When CsRb2AsO4 in I-42m is calculated with SCAN (remark: doubtful), the hole effective mass m_h* harmonically averaged over directions is 4.502 m_0.

We ran MACE-MPA-0 (machine-learned potential) on Ti2V4MoWC4 in Cm and found that its ΔE_f is -0.5 eV atom⁻¹.

When hexagonal PdPtGe in P6_3mc (+2.4% biaxial strain in the (0001) plane) is calculated with AM05, the DOS near E_F (about ±0.2 eV) is 0.407 states/eV per atom, the strain-induced change in total energy is 9.490 meV/atom and the mean in-plane stress σ_∥ (positive = tensile) is 3.841 GPa.

When orthorhombic AuPd3 in Cmmm is calculated with r²SCAN, the atomic volume is 16 Å^3/atom.

We ran PBEsol on hexagonal SrLa2Cu3Ag3 in P-62m (-0.8% uniaxial strain along [11-20]) and found that its computed E_g is 0.0 eV.

We ran PET-OMat-S (machine-learned potential) on Cd6ZnS2Se5 in R3m (remark: without LO-TO splitting) and found that its highest optical phonon frequency at Γ is 268 cm-1.

We ran PET-MAD-S 1.6 (machine-learned potential) on orthorhombic MgHg2SSe2 in Cmc2_1 and found that its bulk modulus B is 49 GPa.

When rhombohedral Fe7Re6 in R-3m is calculated with HSE12, the net magnetic moment μ is 1.7 Bohr magnetons per atom.